1. surface step Nb(CH3)3Cl2* + H* → Nb(CH3)2Cl2* + CH4* on the Si-terminated NbSi2(10-12) surface carrying 9.8 preadsorbed H per nm², 1.53 nm² of surface per periodic cell: optB88-vdW//rev-vdW-DF2 (remark: the same calculation in rev-vdW-DF2 missed its lab check on clean surfaces' barriers; the layer rearranges into a higher form than its reference, and a lower one may exist) barrier height from the separately adsorbed reactants 0.45 eV, ΔE_TS relative to the clean surface (gas-phase reference for both) 0.46 eV
2. H-terminated Si(110) (one H per surface Si atom), etch step (*Si)(*SiH)2SiF + HF(g) + H2O(g) → (*Si)(*SiH)SiF2 + *SiH2 + H2O(g) (HF breaking the Si-Si chain bond, with H2O as the proton's relay), computational cell spanning 1.25 nm² in the surface plane: transition-state theory on HSE06-D3(BJ)//r2SCAN+rVV10 with a ωB97M-V cluster correction (remark: r2SCAN+rVV10 missed its lab check on barriers; a lower path may exist) log10 k (k in s⁻¹, reaction from the adsorbed state, 25 °C) -22.9, log10 k (k in s⁻¹, reaction from the adsorbed state, 250 °C) -8.4, log10 k (k in s⁻¹, reaction from the adsorbed state, 600 °C) -0.6
3. substitutional Cl on an Si site at the coincidence interface between tetragonal MoSi2(110) and TiN(001), Si replaced by a solute atom 0.8 Å from the interface, coverage one solute per 1.06 nm², 6 and 12 surface cells matched, relative rotation 1.7°, TiN strained 2.7% and -3.8%: r2SCAN meta-GGA (remark: not checked against measurements; an idealized interface, with no sites tried inside the TiN) energy change on moving the solute from a substitutional site in bulk MoSi2 to the segregation site -2.36 eV
4. ZnInGaO4 (R3m), scandium-on-indium substitution (Sc_In), ordered model, charge q = 0, n_def = 1×10²⁰ cm⁻³: r2SCAN + T-matrix and Boltzmann transport (remark: this method missed its lab check; the real, disordered material conducts heat much less well) avg. phonon-defect scattering rate (ΔIFC only, f = 0.5 THz) 0.00020 ns⁻¹, avg. phonon-defect scattering rate (ΔIFC only, f = 1 THz) 0.0035 ns⁻¹, avg. phonon-defect scattering rate (ΔIFC only, f = 1.5 THz) 0.025 ns⁻¹, avg. phonon-defect scattering rate (ΔIFC only, f = 2 THz) 0.19 ns⁻¹
5. clean (010) facet of β-Ga2O3, reaction Ga(dmae)* + Hdmae(g) → Ga(dmae)2* + H* (on O) (dmae = 2-dimethylaminoethoxide) at a top Ga atom (originally bonded to 3 O), simulation cell with a 1.37 nm² cross-section parallel to the surface: r2SCAN+rVV10 (remark: not checked against measurements; the surface is metastable, as it has a lower form) ΔE_uptake of the ligand -3.14 eV
6. VN (P-6m2), manganese diffusion via vacancies, V-site substitutional–vacancy pair, vacancy also on the V site: RPBE on r2SCAN geometries μ(Mn) in the lowest-energy state 2.10 Bohr magnetons
7. amorphous InGaO_x (In/Ga = 1/1), O atom (bonded to 3 In and 1 Ga; to 2 In and 2 Ga without the defect; 4.00 Å from the defect) at an O vacancy with one H 3.2 Å away (charge -1; as H on metal; the missing O was bonded to 1 In and 2 Ga; the metals nearest to the vacant site are In at 1.7 Å, Ga at 1.7 Å, Ga at 2.2 Å, Ga at 2.6 Å and Ga at 3.5 Å): HSE06 on r2SCAN geometries (remark: such values missed their lab check; a learned potential made the glass; metals trap two of the electrons, and in HSE06 such forms are almost never as stable as charge +1; includes a lasting rearrangement of the glass) ¹⁷O quadrupole coupling constant (C_Q) 2.07 MHz
8. Pt2Al3 (P-3m1): RPBE on rescaled r2SCAN geometries (remark: not checked against measurements) bulk Sharvin conductance per unit area in the [01-1-1] direction at 300 K 0.434 ×10¹⁵ S/m²
9. Ru (P63/mmc), ordered alloy with Cu substituting for 1 of 16 Ru atoms, cell formula Ru15Cu, SG P-6m2, charge 0, tensile axis [0001], other σ_ij = 0: DFT (PBEsol) σ_true (tension, ε = 15%) 35.8 GPa, σ_true (tension, ε = 17.5%) 35.1 GPa
10. RhCl3 on the (100) surface of rhodium: optB88-vdW//rev-vdW-DF2 (remark: the same calculation in rev-vdW-DF2 missed its lab check on binding energies; a pose with a barely broken bond is lower; some starts fell apart, so it may be short-lived) adsorption free energy in the harmonic approximation at 200 °C and 10 Pa -3.64 eV, adsorption free energy in the harmonic approximation at 300 °C and 10 Pa -3.35 eV, adsorption free energy in the harmonic approximation at 400 °C and 10 Pa -3.05 eV
11. RhAl (Pm-3m), Li on Al's site: r2SCAN meta-GGA (remark: not checked against measurements; may not be converged with the cell's size) heat of solution of lithium (references: bulk Li and bulk Al) 0.51 eV
12. SiCl2SiCl3* on Si/Ti-terminated Ti5Si3(0001): RPBE//rev-vdW-DF2 (remark: the same calculation in rev-vdW-DF2 missed its lab check; the program warned about an electronic state; some starts fell apart, so it may be short-lived) formation energy relative to HCl(g), SiH4(g) and H2(g) -4.75 eV
13. isolated Al adatom at an Ge-alloyed B-type step edge on Al(111) (Ge in alternate edge sites): transition-state theory on RPBE with r2SCAN+rVV10's prefactor (remark: the same calculation in r2SCAN+rVV10 missed its lab check on barriers; the adatom is metastable, as it's lower once it enters or rearranges the surface; the added element's arrangement is assumed; only a scale, as the barrier is under 3 kT) per-path rate constant for adatom hopping on the terrace at 25 °C 1.1e+12 s⁻¹, per-path rate constant for adatom hopping on the terrace at 100 °C 1.4e+12 s⁻¹, per-path rate constant for adatom hopping on the terrace at 250 °C 1.9e+12 s⁻¹, per-path rate constant for adatom hopping on the terrace at 400 °C 2.2e+12 s⁻¹
14. amorphous Si3N4 functionalized with NH2 (4.3/nm²) and NH (4.3/nm²), etch step (*N)SiF3 + HF(g) + H2O(g) → *NH + H2O(g) + SiF4(g) (HF breaking the last Si-N back bond, with H2O as the proton's relay; once the site has reacted with 2 HF), Si site, reactant r(Si-F) = 1.58, 1.58, 1.58 Å and r(Si-N) = 1.67 Å, rupture of the 1.67 Å bond, A_cell = 1.16 nm²: HSE06-D3(BJ)//r2SCAN+rVV10 (remark: its edge-sharing tetrahedra may be unusually reactive; one patch of a glass that a learned potential made; one site of one small amorphous model; the surface is metastable, as it has a lower form) computed thin-slab band gap including surface states after the reaction step and removal of any gaseous product 4.25 eV, highest occupied eigenvalue of the reacted slab, referenced to the vacuum level, with no gas-phase products present -5.10 eV, lowest unoccupied energy level of the slab relative to vacuum after the reaction step and removal of any gaseous product -0.85 eV
15. one N2 molecule on free-standing trigonal-prismatic (1H) monolayer MoS2 with a vacancy cluster of one Mo and all six surrounding S: HSE06-D3(BJ) on r2SCAN+rVV10 geometries (remark: r2SCAN+rVV10 missed its lab check on the few such cases measured; the empty opening is metastable; one such state, which may not be the lowest) energy relative to the free gas when chemisorbed -1.96 eV
16. wurtzite ZnO (P63mc), Na on Zn's site next to a vacancy of O, charge 0, spin 1/2, about Cs symmetry, nucleus: O with 4 Zn at 1.94 to 1.99 Å, 1.94 Å from the atom with the most spin, mean of 2 alike: HSE06 hybrid DFT (remark: this charge is never the stable one) p-projected spin magnetization within the atom's PAW sphere 0.019 electrons
17. reaction MoO2(acac)2* + O* → MoO2(CH3C(O)CHC(CH2)O)(acac)* + OH* on Mo(111), acac: acetylacetonate: optB88-vdW//rev-vdW-DF2 (remark: the same calculation in rev-vdW-DF2 missed its lab check) barrier height from the separately adsorbed reactants 0.87 eV
18. interface between bcc V(110) and hcp Ru(0001), bottom-to-top order, ≤2.5% strain, close-packed directions aligned: LDA + Landauer transport (remark: the same calculation in r2SCAN missed its lab check; an idealized interface; its magnetic state is unsure) RA of the spin-up channel alone 1.11 fΩ m², spin-down areal resistance 1.11 fΩ m²
19. the gas-phase dissociation Ge(NH2)(dmamp) → Ge(NH2) + dmamp, dmamp: 1-dimethylamino-2-methyl-2-propoxo: r2SCAN-D4//ωB97X-D3(BJ) (remark: not checked against measurements) bond dissociation energy at 0 K 3.79 eV
20. baddeleyite-type HfO2, cobalt-on-hafnium substitution (Co_Hf), q = -2, 3 unpaired e⁻, directional avg., excl. free-carrier scattering: r2SCAN + T-matrix and Boltzmann transport (remark: this method missed its lab check on dopants that give free carriers; the defect's scattering is probably a little low; leaves out scattering by the defect's spin or reorientation; the host's anharmonic force constants fit less well than usual) defect concentration at which κ_latt(300 K) is 10% below its defect-free value 6.6e+19 cm^-3, defect concentration at which κ_latt(300 K) is 50% below its defect-free value 9.6e+20 cm^-3
21. Al2SbAs (P-4m2), interstitial tungsten (W_i), atomically ordered alloy: r2SCAN+rVV10 nearest-neighbor W-Al distance (charge state +2) 2.70 angstrom, nearest-neighbor W-Al distance (charge state +1) 2.65 angstrom, nearest-neighbor W-Al distance (charge state 0) 2.64 angstrom
22. zinc-blende InP (F-43m), Ti on In's site, net spin 0 μB at charge +1 and 1 μB at charge 0: HSE06 hybrid DFT (remark: such values missed their lab check) PL FWHM (0 K, electron capture, initial charge +1) 0.17 eV, photoluminescence linewidth at 0 K for recombination of a valence-band hole with the defect in charge state 0 0.17 eV
23. amorphous In-Ga-Zn-O (In:Ga:Zn = 2:1:1), O atom (bonded to 3 In and 1 Ga; to 2 In and 1 Ga without the defect; 3.37 Å from the defect) at an O vacancy with one H 3.7 Å away (charge -1; as H on metal; the missing O was bonded to 1 In, 1 Ga and 1 Zn; the metals nearest to the vacant site are In at 2.2 Å, In at 2.6 Å, Ga at 3.3 Å, Zn at 3.6 Å and Ga at 3.8 Å): HSE06 on r2SCAN geometries (remark: such values missed their lab check; a learned potential made the glass; it may ionize in a larger cell; metals trap two of the electrons, and in HSE06 such forms are almost never as stable as charge +1; includes a lasting rearrangement of the glass) ¹⁷O quadrupole coupling constant (C_Q) -3.51 MHz
24. the aqueous cleavage of the Si-Si bond of Si(OH)3-SiH2CH3 (a cluster model of carbon-doped silicon) by HF, 3 further explicit waters, etchant at 1 mol/L, an alternative to the lowest path found, associative path: PBE0-D3(BJ)/SMD//B3LYP-D4 (remark: this method missed its lab check) maximum Gibbs energy rise from the reactants or any minimum to a later transition state at 25 °C 117.5 kJ/mol